Simulation summary

According to r²SCAN, GaB4As3P2 (No. 160) (remark: doubtful: the result may have an error that comes from the set-up or the analysis) has an average distance from the As site to its first coordination shell of 2.140 Å.

According to rVV10, C2H4As4 (No. 9) has an average distance from the As site to its first coordination shell of 2.255 Å.